Relaxed structures from a DFT study of these cases:
- an O vacancy with added 2 H near the interface of Al2O3 on 4H-SiC(0001)
- an O vacancy near the interface of Al2O3 on 4H-SiC(0001)

They can include metastable forms and reference structures, such as a clean host or a free molecule. Learned potentials proposed many of the starting structures, and made any amorphous part.

A periodic cell (Al50C75H6O80Si75, charge +4), relaxed in r2SCAN:
286
Lattice="11.0974 0 0 -0.4268 11.0892 0 0.2194 0.2714 24.2736" pbc="T T T"
C 8.177 0.779 0.122
C 10.322 3.06 0.225
C 7.312 3.726 0.212
C 4.281 4.418 0.169
C 6.484 6.637 0.223
C 0.443 8.184 0.214
C 5.586 9.61 0.175
C 0.058 0.073 0.291
C 5.174 1.498 0.309
C 3.429 7.488 0.267
C 8.682 8.895 0.25
C 2.588 10.454 0.288
C 2.211 2.316 0.378
C 1.291 5.212 0.372
C 9.461 5.958 0.423
Si 6.484 0.247 0.793
Si 8.605 2.503 0.785
Si 5.607 3.251 0.831
Si 4.741 6.167 0.754
Si 6.894 8.382 0.775
Si 9.002 10.664 0.843
Si 0.458 1.822 0.878
Si 7.731 5.429 0.891
Si 1.709 6.99 0.86
Si 3.926 9.185 0.889
Si 0.875 9.878 0.878
Si 3.493 1.053 0.976
Si 2.64 4.035 0.996
Si 10.708 4.72 1.049
Si 9.917 7.677 0.981
C 6.478 0.282 2.722
C 8.608 2.506 2.725
C 5.611 3.253 2.748
C 4.745 6.207 2.702
C 6.917 8.422 2.706
C 9.034 10.65 2.748
C 3.484 1.042 2.826
C 0.503 1.788 2.777
C 2.629 4.009 2.848
C 7.741 5.454 2.784
C 1.763 6.948 2.772
C 9.894 7.688 2.837
C 3.901 9.184 2.771
C 0.925 9.909 2.773
C 10.73 4.725 2.882
Si 6.902 2.015 3.346
Si 5.197 7.928 3.338
Si 1.767 0.541 3.403
Si 9.882 1.288 3.373
Si 3.924 2.774 3.422
Si 0.924 3.496 3.449
Si 9.009 4.222 3.413
Si 6.028 4.981 3.372
Si 3.06 5.744 3.405
Si 0.076 6.462 3.447
Si 8.174 7.186 3.384
Si 2.198 8.672 3.393
Si 10.313 9.423 3.396
Si 7.328 10.147 3.354
Si 4.355 10.893 3.394
C 1.78 0.541 5.306
C 9.892 1.289 5.284
C 6.902 2.023 5.276
C 3.922 2.764 5.319
C 0.935 3.497 5.336
C 9.032 4.24 5.308
C 6.039 4.987 5.291
C 3.066 5.73 5.313
C 0.086 6.461 5.334
C 8.185 7.196 5.286
C 5.198 7.931 5.266
C 2.208 8.672 5.298
C 10.325 9.421 5.291
C 7.331 10.151 5.276
C 4.347 10.892 5.301
Si 6.481 0.298 5.872
Si 3.488 1.035 5.904
Si 0.503 1.771 5.915
Si 8.611 2.521 5.884
Si 5.63 3.264 5.896
Si 2.643 4.002 5.925
Si 10.748 4.734 5.924
Si 7.754 5.476 5.896
Si 4.768 6.218 5.915
Si 1.792 6.954 5.936
Si 9.895 7.696 5.901
Si 6.906 8.42 5.873
Si 3.915 9.158 5.889
Si 0.933 9.903 5.911
Si 9.047 10.647 5.874
C 6.483 0.299 7.827
C 3.489 1.035 7.819
C 0.511 1.768 7.815
C 8.618 2.532 7.788
C 5.64 3.275 7.82
C 2.65 3.998 7.831
C 10.758 4.739 7.822
C 7.771 5.483 7.798
C 4.774 6.22 7.841
C 1.8 6.951 7.845
C 9.902 7.699 7.795
C 6.915 8.415 7.779
C 3.914 9.163 7.807
C 0.943 9.894 7.813
C 9.06 10.642 7.773
Si 8.239 0.8 8.328
Si 5.626 9.615 8.347
Si 5.181 1.563 8.368
Si 2.211 2.278 8.431
Si 10.334 3.011 8.411
Si 7.354 3.78 8.417
Si 4.346 4.497 8.449
Si 9.48 5.983 8.421
Si 6.492 6.692 8.426
Si 0.507 8.171 8.444
Si 8.622 8.92 8.392
Si 2.636 10.393 8.439
Si -0.327 11.124 8.419
Si 1.37 5.226 8.453
Si 3.496 7.453 8.477
C 8.226 0.799 10.238
C 2.221 2.275 10.347
C 10.319 3.002 10.308
C 9.495 6.001 10.307
C 6.503 6.699 10.344
C 8.611 8.93 10.298
C 5.647 9.641 10.277
C -0.33 11.105 10.326
Si 6.511 0.294 10.374
C 5.208 1.552 10.354
C 7.364 3.802 10.36
C 4.354 4.48 10.403
C 1.381 5.214 10.367
C 3.506 7.486 10.434
C 0.507 8.157 10.355
C 2.638 10.407 10.364
Si 8.615 2.518 10.83
Si 3.469 1.039 10.928
Si 0.498 1.758 10.894
Si 5.677 3.283 10.878
Si 10.745 4.744 10.926
Si 6.924 8.423 10.852
Si 9.048 10.643 10.872
Si 2.625 3.982 10.982
Si 7.841 5.547 11.004
Si 4.795 6.23 10.972
Si 1.778 6.929 10.987
Si 9.891 7.713 10.956
Si 3.956 9.247 10.991
Si 0.932 9.857 10.976
H 0.484 1.724 12.379
O 8.449 2.34 12.477
O 10.659 4.736 12.518
H 4.826 6.175 12.478
O 9.012 10.727 12.513
O 3.527 1.115 12.591
O 9.69 7.916 12.618
O 6.876 8.328 12.573
O 0.877 9.631 12.629
O 4.213 9.572 12.589
O 5.794 3.217 12.689
O 2.652 3.939 12.682
O 8.031 5.723 12.659
O 1.776 6.859 12.662
H 6.08 8.723 12.981
H 5.461 4.034 13.114
Al 8.176 7.376 13.628
Al 9.539 1.107 13.652
Al 9.445 4.386 13.701
Al 10.043 9.475 13.707
Al 3.93 10.931 13.73
Al 7.214 2.55 13.752
Al 1.722 8.35 13.818
Al 3.316 2.584 13.855
Al 2.439 5.373 13.984
O 10.192 2.73 14.133
O 10.399 11.177 14.377
O 7.824 1.016 14.462
O 4.631 1.561 14.617
O 7.814 3.924 14.591
O 8.583 8.921 14.61
O 2.573 10.089 14.593
O 1.899 1.763 14.714
O 3.808 4.24 14.775
O 2.743 7.035 14.78
O 0.291 8.777 14.845
Al 0.975 11.033 14.905
O 1.142 4.559 15.016
O 9.743 5.536 15.011
Al 0.539 2.851 15.095
O 5.142 10.331 15.096
O 7.465 6.854 15.213
Al 6.616 11.171 15.744
Al 7.823 5.227 15.823
Al 0.046 5.551 16.083
Al 3.832 9.54 16.132
Al 8.057 8.411 16.259
Al 4.678 1.37 16.355
Al 4.376 4.393 16.465
O 10.885 2.388 16.631
Al 2.768 7.152 16.556
O 0.539 10.756 16.626
O 6.209 4.387 16.714
O 0.918 6.916 16.703
Al 0.288 8.621 16.707
O 6.388 1.462 16.765
O 2.262 8.891 16.831
O 4.477 7.942 16.85
O 7.316 10.045 16.882
O 3.47 11.063 17.023
O 4.022 2.78 17.191
O 9.616 8.438 17.168
O 8.908 5.115 17.283
O 3.192 5.515 17.284
Al 0.196 1.014 17.682
Al 6.821 2.96 17.734
O 0.311 4.698 17.687
O 7.236 7.426 17.695
Al 10.008 3.577 17.802
Al 1.887 10.461 17.858
O 8.503 2.664 18.131
Al 5.581 7.751 18.254
O 1.864 1.12 18.362
Al 8.643 6.537 18.376
Al 1.845 5.164 18.48
O 9.6 11.186 18.541
O 0.535 9.09 18.591
Al 3.265 2.143 18.679
Al 7.078 10.297 18.694
O 5.491 9.477 18.855
Al 9.855 9.131 19.037
O 10.679 2.504 19.168
O 2.351 3.571 19.254
O 2.649 10.005 19.348
Al 9.104 1.427 19.422
O 6.117 3.471 19.354
O 9.822 7.266 19.444
O 7.333 0.813 19.504
O 4.601 1.174 19.458
O 5.325 6.452 19.538
O 8.118 9.263 19.613
O 8.121 5.515 19.735
O 1.663 6.457 19.695
Al 4.269 10.446 19.69
Al 1.743 8.428 19.847
Al 6.46 5.127 19.968
Al 0.984 2.833 20.158
Al 5.884 2.053 20.478
O 3.361 8.147 20.596
Al 9.427 6.286 20.936
O 10.162 9.731 20.892
O 1.512 1.355 21.033
Al 4.39 6.908 21.109
O 9.605 1.18 21.197
O 0.619 4.194 21.174
Al 8.499 9.177 21.419
O 4.498 10.33 21.441
Al 11.14 0.255 21.497
Al 1.489 5.813 21.451
O 1.331 9.103 21.523
O 4.396 2.547 21.585
O 3.395 5.466 21.602
O 8.274 7.391 21.718
O 7.191 2.334 21.778
O 6.436 5.142 21.788
O 11.015 6.84 21.75
O 5.725 7.886 21.855
O 9.229 4.69 22.009
O 7.265 10.37 21.959
Al 2.963 1.427 22.144
Al 3.001 9.331 22.052
Al 8.253 0.947 22.392
Al 7.646 3.951 22.522
Al 5.751 9.606 22.484
Al 3.926 4.061 22.615
Al 6.875 6.784 22.572
Al 0.004 8.489 22.567
Al 10.817 4.203 22.745
O 2.747 10.948 23.04
O 0.397 0.37 23.14
O 3.504 8.009 23.105
O 9.387 9.15 23.102
O 2.596 2.815 23.175
O 1.221 5.237 23.22
H 5.366 1.76 23.488
H 9.73 6.278 23.609

A periodic cell (Al50C75H6O80Si75, charge +4), relaxed in r2SCAN:
286
Lattice="11.0974 0 0 -0.4268 11.0892 0 0.2194 0.2714 24.2736" pbc="T T T"
C 8.17 0.78 0.124
C 10.315 3.061 0.227
C 7.305 3.725 0.214
C 4.274 4.418 0.171
C 6.478 6.636 0.225
C 0.436 8.184 0.215
C 5.581 9.61 0.177
C 0.052 0.073 0.293
C 5.167 1.498 0.309
C 3.423 7.487 0.267
C 8.675 8.895 0.253
C 2.581 10.454 0.289
C 2.204 2.317 0.378
C 1.285 5.212 0.376
C 9.454 5.957 0.425
Si 6.478 0.247 0.795
Si 8.598 2.503 0.787
Si 5.6 3.251 0.833
Si 4.735 6.167 0.756
Si 6.887 8.381 0.778
Si 8.995 10.664 0.845
Si 0.451 1.823 0.878
Si 7.724 5.429 0.894
Si 1.702 6.99 0.862
Si 3.919 9.184 0.889
Si 0.868 9.878 0.88
Si 3.486 1.053 0.977
Si 2.633 4.035 0.998
Si 9.909 7.676 0.983
Si 10.7 4.72 1.052
C 6.469 0.281 2.723
C 8.6 2.505 2.726
C 5.602 3.252 2.749
C 4.736 6.206 2.703
C 6.909 8.421 2.709
C 3.475 1.041 2.826
C 0.494 1.787 2.778
C 2.621 4.008 2.849
C 7.732 5.453 2.785
C 1.755 6.947 2.773
C 9.884 7.686 2.838
C 3.893 9.183 2.771
C 0.916 9.907 2.773
C 9.024 10.649 2.75
C 10.722 4.724 2.885
Si 6.892 2.013 3.348
Si 5.188 7.925 3.341
Si 1.758 0.54 3.402
Si 9.873 1.287 3.374
Si 3.915 2.772 3.424
Si 8.999 4.221 3.416
Si 6.019 4.98 3.375
Si 3.052 5.742 3.407
Si 0.068 6.462 3.448
Si 8.165 7.184 3.387
Si 2.189 8.671 3.393
Si 10.304 9.421 3.397
Si 7.318 10.145 3.355
Si 4.346 10.891 3.394
Si 0.916 3.494 3.451
C 1.768 0.537 5.302
C 9.881 1.288 5.286
C 6.89 2.02 5.277
C 3.912 2.761 5.32
C 0.926 3.495 5.338
C 9.021 4.239 5.31
C 6.029 4.984 5.292
C 3.057 5.727 5.315
C 0.076 6.461 5.333
C 8.174 7.191 5.288
C 5.187 7.928 5.268
C 2.198 8.67 5.297
C 10.313 9.419 5.292
C 7.319 10.147 5.276
C 4.336 10.889 5.301
Si 6.469 0.295 5.873
Si 3.475 1.032 5.902
Si 0.493 1.768 5.912
Si 8.597 2.52 5.885
Si 5.62 3.263 5.901
Si 2.636 3.999 5.93
Si 10.738 4.735 5.923
Si 7.741 5.472 5.903
Si 4.758 6.213 5.922
Si 1.782 6.952 5.936
Si 9.883 7.693 5.902
Si 6.895 8.415 5.876
Si 3.904 9.155 5.89
Si 0.922 9.899 5.908
Si 9.034 10.645 5.874
C 6.469 0.295 7.824
C 3.471 1.029 7.811
C 0.499 1.763 7.815
C 8.602 2.533 7.79
C 5.629 3.272 7.818
C 2.644 3.994 7.836
C 10.749 4.741 7.818
C 7.757 5.477 7.805
C 4.763 6.213 7.846
C 1.79 6.947 7.841
C 9.887 7.697 7.796
C 6.903 8.409 7.782
C 3.901 9.158 7.804
C 0.931 9.887 7.811
C 9.044 10.639 7.776
Si 8.221 0.801 8.326
Si 5.612 9.61 8.345
Si 5.161 1.563 8.368
Si 2.204 2.276 8.426
Si 10.32 3.015 8.39
Si 7.333 3.775 8.438
Si 9.463 5.981 8.423
Si 6.478 6.686 8.436
Si 0.495 8.161 8.44
Si 8.607 8.916 8.393
Si 2.624 10.389 8.437
Si -0.341 11.113 8.406
Si 4.345 4.487 8.473
Si 1.364 5.224 8.452
Si 3.487 7.447 8.479
C 8.202 0.805 10.243
Si 6.477 0.297 10.348
C 5.177 1.544 10.307
C 10.314 3.009 10.282
C 9.48 6 10.309
C 0.496 8.144 10.347
C 8.595 8.931 10.306
C 5.633 9.637 10.274
C 10.751 11.093 10.324
C 2.209 2.272 10.362
C 7.348 3.793 10.386
C 4.359 4.461 10.418
C 1.378 5.212 10.364
C 6.491 6.694 10.355
C 3.498 7.479 10.429
C 2.622 10.399 10.362
Si 0.481 1.756 10.797
Si 8.614 2.529 10.816
Si 3.469 1.029 10.925
Si 10.743 4.754 10.912
Si 6.904 8.418 10.852
Si 9.02 10.646 10.861
Si 5.667 3.239 10.997
Si 2.632 3.99 10.993
Si 7.826 5.54 11.023
Si 4.783 6.213 10.99
Si 1.776 6.924 10.991
Si 9.88 7.711 10.955
Si 3.943 9.238 10.988
Si 0.927 9.835 10.971
H 0.399 1.715 12.327
O 8.613 2.357 12.494
O 10.665 4.743 12.502
H 4.8 6.206 12.49
O 9.002 10.813 12.517
O 3.53 1.109 12.586
O 5.778 3.003 12.644
O 9.682 7.94 12.616
O 6.868 8.364 12.58
O 0.87 9.581 12.615
O 4.198 9.56 12.589
O 2.665 3.959 12.69
O 8.036 5.744 12.672
O 1.794 6.853 12.667
H 6.017 8.657 12.966
Al 10.053 1.282 13.322
H 7.873 0.255 13.611
Al 7.185 2.619 13.608
Al 8.175 7.4 13.619
Al 9.496 4.384 13.72
Al 10.106 9.463 13.731
Al 3.923 10.931 13.726
Al 3.482 2.656 13.815
Al 1.718 8.343 13.823
Al 2.491 5.396 13.99
O 10.35 2.792 14.164
O 7.56 0.889 14.294
O 10.566 11.196 14.267
O 4.628 1.509 14.642
O 7.892 3.855 14.596
O 8.59 8.973 14.604
O 2.555 10.106 14.592
O 1.996 1.845 14.745
O 3.816 4.261 14.805
O 2.763 7.066 14.794
O 0.274 8.687 14.852
Al 1.084 11.162 14.944
O 9.761 5.538 15.026
O 1.187 4.641 15.051
O 5.119 10.253 15.094
Al 0.664 2.935 15.172
O 7.506 6.866 15.216
Al 7.849 5.212 15.796
Al 6.52 11.124 15.779
Al 0.058 5.59 16.103
Al 3.816 9.532 16.139
Al 8.073 8.42 16.255
Al 4.655 1.396 16.371
Al 4.394 4.414 16.473
O 10.931 2.411 16.647
Al 2.776 7.156 16.573
O 0.551 10.787 16.615
O 6.389 1.464 16.739
O 6.232 4.39 16.702
Al 0.3 8.627 16.706
O 0.939 6.926 16.762
O 2.255 8.906 16.833
O 4.469 7.948 16.881
O 7.314 10.051 16.888
O 3.474 11.068 17.025
O 4.04 2.804 17.221
O 9.627 8.461 17.165
O 8.906 5.115 17.284
O 3.208 5.525 17.305
Al 0.206 1.03 17.696
Al 6.832 2.968 17.723
O 0.311 4.713 17.698
O 7.24 7.439 17.698
Al 10.014 3.588 17.802
Al 1.887 10.471 17.869
O 8.513 2.659 18.112
Al 5.586 7.757 18.268
O 1.876 1.132 18.371
Al 8.633 6.53 18.378
Al 1.847 5.184 18.487
O 9.608 11.195 18.543
O 0.539 9.11 18.593
Al 3.271 2.162 18.702
Al 7.083 10.302 18.706
O 5.498 9.486 18.865
Al 9.859 9.132 19.036
O 10.677 2.514 19.174
O 6.126 3.472 19.348
O 2.348 3.585 19.266
Al 9.108 1.434 19.42
O 9.819 7.266 19.436
O 2.65 10.016 19.356
O 7.338 0.822 19.5
O 4.608 1.176 19.461
O 5.329 6.456 19.547
O 8.125 9.27 19.617
O 8.12 5.511 19.738
O 1.662 6.472 19.708
Al 4.271 10.448 19.7
Al 1.748 8.434 19.85
Al 6.459 5.128 19.973
Al 0.981 2.845 20.166
Al 5.888 2.059 20.477
O 3.373 8.16 20.591
Al 9.424 6.289 20.935
O 10.166 9.731 20.898
O 1.508 1.362 21.037
Al 4.388 6.914 21.117
O 9.602 1.183 21.197
O 0.61 4.205 21.178
Al 8.5 9.18 21.422
O 4.499 10.338 21.45
Al 11.137 0.26 21.497
Al 1.483 5.821 21.459
O 1.334 9.097 21.526
O 4.392 2.555 21.581
O 3.39 5.472 21.606
O 8.269 7.393 21.714
O 7.189 2.337 21.779
O 6.432 5.143 21.791
O 11.007 6.844 21.754
O 5.724 7.891 21.86
O 9.222 4.694 22.012
O 7.264 10.374 21.958
Al 2.961 1.431 22.145
Al 3.002 9.335 22.055
Al 8.252 0.95 22.394
Al 7.641 3.954 22.527
Al 5.752 9.61 22.488
Al 3.921 4.066 22.617
Al 6.874 6.786 22.575
Al -0.001 8.495 22.567
Al 10.809 4.21 22.75
O 2.739 10.95 23.04
O 0.388 0.365 23.142
O 3.499 8.006 23.103
O 9.38 9.149 23.105
O 2.593 2.818 23.176
O 1.215 5.241 23.224
H 5.36 1.76 23.488
H 9.723 6.279 23.611

A periodic cell (Al50C75H6O80Si75, charge +4), relaxed in r2SCAN:
286
Lattice="11.0974 0 0 -0.4268 11.0892 0 0.2194 0.2714 24.2736" pbc="T T T"
C 8.171 0.777 0.123
C 10.315 3.056 0.223
C 7.306 3.723 0.211
C 4.275 4.414 0.168
C 6.477 6.633 0.224
C 0.436 8.18 0.215
C 5.582 9.607 0.175
C 0.052 0.069 0.292
C 5.168 1.494 0.306
C 3.424 7.482 0.259
C 8.676 8.891 0.253
C 2.581 10.45 0.287
C 2.204 2.313 0.374
C 1.285 5.207 0.37
C 9.455 5.954 0.422
Si 6.478 0.243 0.793
Si 8.599 2.5 0.785
Si 5.601 3.247 0.83
Si 4.735 6.163 0.753
Si 6.888 8.377 0.777
Si 8.996 10.661 0.845
Si 0.452 1.819 0.876
Si 7.725 5.426 0.891
Si 1.703 6.985 0.857
Si 3.92 9.18 0.885
Si 0.868 9.874 0.878
Si 3.487 1.049 0.973
Si 2.634 4.031 0.994
Si 10.701 4.716 1.047
Si 9.91 7.672 0.983
C 6.471 0.277 2.719
C 8.602 2.502 2.723
C 5.605 3.249 2.745
C 4.739 6.203 2.699
C 6.911 8.417 2.705
C 9.027 10.646 2.748
C 3.477 1.038 2.821
C 0.496 1.784 2.774
C 2.623 4.005 2.844
C 7.735 5.45 2.782
C 1.758 6.943 2.768
C 9.887 7.682 2.836
C 3.895 9.179 2.766
C 0.919 9.903 2.77
C 10.724 4.721 2.879
Si 6.895 2.009 3.343
Si 5.191 7.923 3.337
Si 1.761 0.536 3.398
Si 9.875 1.283 3.37
Si 3.918 2.769 3.418
Si 0.918 3.492 3.446
Si 9.003 4.218 3.412
Si 6.022 4.977 3.371
Si 3.054 5.739 3.403
Si 0.071 6.458 3.444
Si 8.167 7.181 3.386
Si 2.192 8.667 3.39
Si 10.306 9.417 3.394
Si 7.32 10.141 3.353
Si 4.348 10.887 3.39
C 1.773 0.534 5.298
C 9.886 1.283 5.28
C 6.896 2.014 5.271
C 3.916 2.759 5.312
C 0.93 3.492 5.332
C 9.026 4.236 5.305
C 6.034 4.982 5.286
C 3.061 5.725 5.31
C 0.081 6.457 5.329
C 8.178 7.189 5.286
C 5.191 7.926 5.262
C 2.203 8.667 5.292
C 10.318 9.415 5.287
C 7.323 10.143 5.271
C 4.339 10.886 5.295
Si 6.472 0.287 5.869
Si 3.48 1.03 5.895
Si 0.497 1.765 5.905
Si 8.603 2.516 5.878
Si 5.626 3.259 5.89
Si 2.64 3.997 5.92
Si 10.742 4.732 5.919
Si 7.747 5.47 5.899
Si 4.765 6.213 5.915
Si 1.787 6.95 5.933
Si 9.888 7.689 5.901
Si 6.898 8.413 5.878
Si 3.91 9.153 5.888
Si 0.926 9.895 5.902
Si 9.038 10.639 5.868
C 6.473 0.287 7.818
C 3.478 1.031 7.805
C 0.505 1.761 7.809
C 8.61 2.527 7.782
C 5.637 3.267 7.806
C 2.649 3.993 7.826
C 10.756 4.738 7.816
C 7.767 5.474 7.8
C 4.772 6.215 7.834
C 1.796 6.947 7.838
C 9.896 7.692 7.793
C 6.906 8.405 7.781
C 3.907 9.157 7.802
C 0.936 9.885 7.801
C 9.049 10.632 7.765
Si 8.224 0.792 8.311
Si 5.172 1.556 8.356
Si 2.208 2.275 8.418
Si 10.327 3.012 8.386
Si 7.343 3.773 8.416
Si 4.353 4.491 8.443
Si 1.372 5.224 8.443
Si 9.473 5.98 8.424
Si 6.489 6.684 8.443
Si 0.5 8.162 8.441
Si 8.609 8.907 8.397
Si 5.618 9.599 8.366
Si 2.629 10.39 8.427
Si -0.337 11.109 8.395
Si 3.494 7.446 8.475
C 8.206 0.793 10.219
C 5.193 1.542 10.311
C 10.318 3.006 10.285
C 9.496 5.997 10.313
C 6.507 6.68 10.349
C 8.599 8.917 10.289
C 5.635 9.624 10.301
C 2.625 10.408 10.339
C 10.754 11.092 10.307
Si 6.486 0.274 10.355
C 2.211 2.277 10.362
C 7.361 3.783 10.371
C 4.372 4.468 10.378
C 1.392 5.214 10.358
C 3.507 7.476 10.419
C 0.505 8.15 10.355
Si 0.48 1.747 10.797
Si 8.615 2.509 10.787
Si 9.02 10.622 10.823
Si 3.472 1.031 10.914
Si 5.675 3.254 10.907
Si 10.761 4.753 10.912
Si 2.655 4 10.959
Si 7.841 5.53 11.017
Si 4.804 6.222 10.98
Si 1.789 6.93 10.98
Si 9.882 7.718 10.966
Si 6.915 8.399 10.963
Si 3.936 9.237 10.997
Si 0.937 9.851 10.961
H 0.373 1.664 12.329
O 8.558 2.325 12.464
O 10.726 4.736 12.506
H 4.795 6.167 12.476
O 8.983 10.781 12.477
O 3.553 1.174 12.584
O 9.704 7.926 12.636
O 6.903 8.291 12.566
O 0.9 9.648 12.618
O 4 9.563 12.598
O 5.735 3.077 12.653
O 2.818 4.008 12.667
O 8.096 5.642 12.679
O 1.81 6.866 12.661
Al 9.962 1.243 13.332
H 7.78 0.2 13.603
Al 7.207 2.605 13.614
Al 4.122 3.014 13.572
Al 8.052 7.438 13.58
Al 9.467 4.429 13.66
Al 9.977 9.456 13.697
Al 3.876 10.949 13.719
H 2.14 1.569 13.808
Al 1.793 8.39 13.778
Al 2.532 5.432 13.971
O 10.306 2.781 14.108
O 7.568 0.876 14.285
O 10.376 11.147 14.333
O 4.638 1.642 14.615
O 7.876 3.834 14.606
O 8.54 8.965 14.621
O 2.563 10.086 14.635
O 1.792 1.564 14.722
O 3.995 4.414 14.762
O 2.76 7.091 14.787
O 0.327 8.87 14.861
O 1.273 4.555 15.03
Al 0.872 10.782 14.966
Al 0.606 2.882 15.124
O 9.81 5.438 15.058
O 5.071 10.363 15.108
O 7.551 6.823 15.222
Al 7.895 5.188 15.81
Al 6.522 11.129 15.793
Al 0.129 5.529 16.077
Al 3.791 9.567 16.136
Al 4.649 1.415 16.337
Al 8.056 8.392 16.256
Al 4.441 4.453 16.487
O 10.919 2.405 16.628
Al 2.782 7.178 16.565
O 6.385 1.477 16.737
O 6.259 4.392 16.732
O 0.933 6.928 16.689
O 0.482 10.739 16.693
Al 0.283 8.611 16.762
O 4.467 7.979 16.866
O 2.245 8.914 16.872
O 7.299 10.043 16.896
O 3.444 11.106 17.024
O 4.024 2.829 17.184
O 9.611 8.434 17.175
O 8.919 5.106 17.314
O 3.217 5.543 17.296
Al 0.18 1.039 17.714
Al 6.84 2.963 17.739
O 0.353 4.698 17.687
O 7.224 7.432 17.699
Al 10.022 3.598 17.8
Al 1.876 10.49 17.883
O 8.522 2.657 18.122
Al 5.574 7.767 18.266
O 1.864 1.153 18.359
Al 8.627 6.533 18.382
Al 1.878 5.171 18.498
O 0.524 9.07 18.624
O 9.586 11.192 18.56
Al 3.28 2.163 18.673
Al 7.078 10.301 18.713
O 5.486 9.492 18.869
Al 9.846 9.122 19.06
O 10.693 2.504 19.157
O 2.373 3.582 19.273
Al 9.1 1.436 19.43
O 6.119 3.471 19.354
O 9.809 7.26 19.449
O 2.627 10.039 19.375
O 7.329 0.825 19.503
O 4.605 1.183 19.451
O 5.314 6.459 19.544
O 8.111 9.259 19.627
O 8.105 5.518 19.745
O 1.669 6.464 19.705
Al 4.259 10.455 19.702
Al 1.744 8.431 19.859
Al 6.446 5.132 19.973
Al 0.995 2.834 20.157
Al 5.881 2.057 20.481
O 3.375 8.171 20.581
Al 9.416 6.282 20.942
O 10.157 9.734 20.9
O 1.507 1.354 21.034
Al 4.38 6.921 21.122
O 9.602 1.193 21.201
O 0.612 4.193 21.169
Al 8.495 9.176 21.433
Al 11.132 0.26 21.499
Al 1.479 5.813 21.457
O 1.33 9.087 21.533
O 4.498 10.346 21.451
O 4.391 2.55 21.583
O 3.388 5.473 21.605
O 8.269 7.39 21.727
O 7.186 2.336 21.78
O 6.424 5.143 21.793
O 11.006 6.837 21.752
O 5.725 7.895 21.855
O 9.222 4.685 22.008
O 7.264 10.377 21.96
Al 2.96 1.428 22.143
Al 2.999 9.338 22.055
Al 8.25 0.953 22.397
Al 7.638 3.953 22.524
Al 5.75 9.612 22.486
Al 3.92 4.064 22.615
Al 6.867 6.785 22.576
Al -0.002 8.484 22.573
Al 10.81 4.197 22.743
O 2.735 10.948 23.038
O 0.387 0.367 23.141
O 3.501 8.001 23.093
O 9.382 9.148 23.107
O 2.59 2.816 23.172
O 1.214 5.232 23.218
H 5.362 1.756 23.485
H 9.724 6.274 23.607
